1. Mo(321): CC(O)CCO* → 2 CCO*: r²SCAN+rVV10//rev-vdW-DF2 (remark: not checked against measurements) reaction energy (each species adsorbed separately) -0.42 eV
2. cubic scandium trialuminide (Pm-3m, no. 221), Ga_Al center: PBEsol + defect scattering theory (remark: not checked against measurements) residual resistivity in the dilute limit 0.226 μΩ cm per at.%
3. gas-phase dissociation SnMeCl3 → SnMeCl2 + Cl: CCSD(T)//ωB97X-D3(BJ) (remark: not checked against measurements) bond dissociation energy at 0 K 3.81 eV
4. the gas-phase dissociation Hf(NMe2)2(OMe)⁺ → Hf(NMe2)2 + OCH3⁺ (rearranged): ωB97M-V//ωB97X-D3(BJ) (remark: not checked against measurements) dissociation energy at 0 K 6.56 eV
5. pair of neutral He and Xe atoms in vacuum, lowest-energy electronic solution found, head-on encounter, energy as ECM: scalar-relativistic LDA (remark: the same calculation in r2SCAN missed its lab check on noble gases' repulsion below 80 eV) distance of closest approach (at 1000 eV) 0.2923 Å, distance of closest approach (at 3000 eV) 0.1683 Å
6. electron-impact fragmentation of MnCl(CO)2 gas into the anion MnCl(CO)⁻ and the cation CO⁺: PBE0-D3(BJ)//ωB97X-D3(BJ) (remark: not checked against measurements) thermochemical threshold energy at 0 K 13.48 eV
7. amorphous 4:1:1 indium-gallium-zinc oxide, O atom (bonded to 3 In; to 4 In without the defect; 2.93 Å from the defect) at an O vacancy holding one H (charge +1; as H on metal; the missing O was bonded to 2 In and 1 Ga; nearest metals In at 2.0 Å, In at 2.2 Å, Ga at 2.9 Å, In at 3.3 Å and In at 3.9 Å): r²SCAN (remark: not checked against measurements; a learned potential made the glass; includes a lasting rearrangement of the glass; without the cell's charged background, about 0.2 eV higher per unit of positive charge; with the core hole its sign may differ) initial-state O 1s binding-energy shift (relative to its element's mean in the defect-free film) -0.40 eV, initial-state O 1s binding-energy shift (relative to the same atom without the defect) -0.13 eV
8. cubic cobalt disilicide (Fm-3m, no. 225), free-standing 1.64 nm diameter [100] nanowire, 90-atom Co30Si60 repeat unit, axial transport at 300 K: PBEsol on rescaled r²SCAN geometries (remark: not checked against measurements; partly reconstructed from the ideal cut; the k-mesh may miscount a channel) ballistic conductance 7.02 G₀, ballistic conductance per cross-sectional area 0.257 ×10¹⁵ S/m², ratio to the bulk's ballistic conductance per area 0.319, ratio to the bulk's conductivity (at the same constant relaxation time) 0.0995
9. clean Ru(0001), reaction HfCp(NMe2)3 → C11H22HfN3* + H* (by C-H scission; HfCp(NMe2)3 = (cyclopentadienyl)tris(dimethylamido)hafnium) at a full inhibitor layer of benzotriazole (bound by benzotriazole → C6H5N3*; 1.9 per nm²), less one molecule per cell,, A = 1.57 nm², P = 10 Pa: transition-state theory on rev-vdW-DF2//r²SCAN+rVV10 (remark: not checked against measurements; a spectator ligand has slipped on or left its metal; with estimated vibrations) Arrhenius activation energy of the reaction from the adsorbed state (250 °C) 0.42 eV, log10 of the rate constant of the reaction from the adsorbed state in s⁻¹ (250 °C) 9.0, log10 of the reverse rate constant in s⁻¹ (250 °C) 5.7, log10 of the reaction probability per collision (250 °C) -2.5
10. 6.25 cat.% Sc-doped tetragonal ZrO2 (P42/nmc) with 1.56% compensating plus 3.12% uncompensated vacancies on the O sites, fully relaxed Zr30Sc2O61 supercell, one special quasi-random structure: GGA-PBEsol (remark: the same calculation in r2SCAN+rVV10 missed its lab check) mean static permittivity (at fixed strain) 45.2, lowest principal static permittivity (at fixed strain) 21.8, middle principal static permittivity (at fixed strain) 53.1, highest principal static permittivity (at fixed strain) 60.8
11. sinoite (disilicon dinitride oxide), B_Si center, charge 0, spin 1/2, about C1 symmetry, nucleus: N with 1 B at 1.56 Å and 2 Si at 1.72 Å, 2.6 Å from the atom with the most spin: HSE principal ¹⁴N hyperfine value (smallest in size) -1.02 MHz, principal ¹⁴N hyperfine value (middle in size) -1.34 MHz, principal ¹⁴N hyperfine value (largest in size) 6.57 MHz, core-polarization part of the isotropic ¹⁴N hyperfine coupling -2.53 MHz
12. gaseous CBrI, name: bromoiodomethylene: B2GP-PLYP-D3(BJ)//ωB97X-D3(BJ) vertical ionization energy 8.97 eV, adiabatic ionization energy 8.30 eV
13. the gas-phase dissociative ionization e⁻ + SiF3(SH) → SiF3 + SH⁺ + 2 e⁻: r²SCAN-D4//ωB97X-D3(BJ) (remark: not checked against measurements) thermochemical threshold energy at 0 K 14.35 eV
14. H-terminated Si(001)-(2×1), reaction SiCl2(g) + H* → SiHCl2* (insertion in a surface bond) at a surface Si atom, in-plane supercell area 2.36 nm²: r²SCAN+rVV10 length of the new Si-Si bond in the product 2.35 Å, length of the new Si-H bond in the product 1.48 Å
15. β-phase Si3N4(0001) with surface group densities of 6.0 nm⁻² (NH2) and 6.0 nm⁻² (NH), reaction N-Zr(C5H5)(NMe2)2* + NH3 → N-Zr(C5H5)(NH2)(NMe2)* + HNMe2 (co-reactant's ligand exchange; following N-H* + ZrCp(NMe2)3 → N-Zr(C5H5)(NMe2)2* + HNMe2; the grafted Zr is bonded to one NH of the surface), in-plane supercell area 1.50 nm²: RPBE//r²SCAN+rVV10 (remark: r2SCAN+rVV10 missed its lab check on barriers) activation barrier (from the adsorbed state) 0.68 eV, transition-state energy (relative to the separated reactants) 0.98 eV, reverse barrier (from the adsorbed products) 0.37 eV, overall barrier (largest rise from any state to a later one, desorption included) 0.98 eV
16. amorphous indium-zinc oxide (1:1 In:Zn), Zn atom (bonded to 4 O; 3.67 Å from the defect) at an O vacancy (charge 0; the missing O was bonded to 2 In and 1 Zn; nearest metals Zn at 1.7 Å, In at 1.7 Å, In at 2.1 Å, In at 3.2 Å and In at 3.4 Å): r²SCAN (remark: such values missed their lab check; a learned potential made the glass) quadrupole coupling C_Q of ⁶⁷Zn -23.2 MHz, field-gradient asymmetry η 0.75
17. NH2 adsorbed on GaN(0001), with NH2 on three in four of the top Ga atoms and NH3 on the rest, coverage 0.95 per nm², intact: r²SCAN+rVV10 (remark: the slab has an unscreened polarization field) deformation energy of the surface 0.05 eV, deformation energy of the adsorbate 0.00 eV, interaction energy of the deformed adsorbate and surface -0.32 eV, nonlocal dispersion term of the adsorption energy -0.09 eV, zero-point energy change on adsorption 0.08 eV, highest harmonic wavenumber of the adsorbate 3456 cm-1
18. amorphous gallium-zinc oxide (2:1 Ga:Zn), H atom (neighbours Ga at 1.62 Å (which has 3 O), Ga at 1.75 Å (4 O); nearest O at 2.53 and 2.58 Å) at an O vacancy holding one H (charge 0; as H on metal; the missing O was bonded to 2 Ga and 1 Zn; nearest metals Ga at 1.6 Å, Ga at 1.8 Å, Zn at 2.1 Å, Ga at 3.2 Å and Ga at 3.3 Å): r²SCAN (remark: a learned potential made the glass; this form is never the stable one in HSE06) net s spin on the atom (in its PAW sphere) 0.000 electrons
19. germanium, V_Ge–Te_Ge complex, at the global minimum of its migration energy profile: GGA-PBEsol (remark: the same calculation in r2SCAN missed its lab check) relaxation volume (charge -2, Fermi level at the valence band top) -9.9 Å³, relaxation volume (charge -2, Fermi level at the conduction band bottom) -24.1 Å³
20. GaP (F-43m), In on Ga's site at the coherent twin boundary on (111), a rotation twin, charge 0: r²SCAN (VASP) (remark: not checked against measurements) segregation energy (on the site nearest the fault plane, negative if bound) -0.028 eV
21. the aqueous oxidation of the Si-Si bond of Si(AsH2)(SiH3)(OH)-SiH3 (a cluster model of silicon with arsenic) by HO2⁻, 3 further explicit waters, etchant at 1 mol/L, multistep oxidation: B3LYP-D4/C-PCM (remark: this method missed its lab check) Gibbs energy rise at 25 °C (between the two points that set ωB97M-V's barrier) 46.7 kJ/mol
22. FeB-type titanium monoboride, r2SCAN-relaxed structure, b < c < a: HSE06 + Boltzmann transport with a constant mean free path (remark: the same calculation in r2SCAN missed its lab check; so anisotropic that a polycrystal's value can lie far from the mean) apparent carrier density from the size of the mean Hall coefficient at 295 K 8.02 ×10²² cm⁻³, Hall mobility at 295 K per nm of mean free path 0.726 cm²/(V s)
23. one Ne atom on free-standing graphene with a six-atom hole (one ring): transition-state theory on HSE06-D3(BJ) on r²SCAN+rVV10 geometries (remark: not checked against measurements; rough, by a factor of ten or more; no tunnelling) log10 of the rate of crossing the barrier through the sheet in s⁻¹ (per opening, from the gas at 1 bar, 25 °C) 5.0, log10 of the rate of crossing the barrier through the sheet in s⁻¹ (per opening, from the gas at 1 bar, 400 °C) 6.2
24. pristine (-111) facet of monoclinic-phase ZrO2, ordered monolayer of the amine C12H27N (R-NH2 → RNH2*, R = dodecyl), molecular coverage 4.51 nm⁻², 2 per periodic cell: rev-vdW-DF2 (remark: this kind of calculation missed its lab check; such tilts were far too large) mean tilt of the tails from the surface normal 39 degrees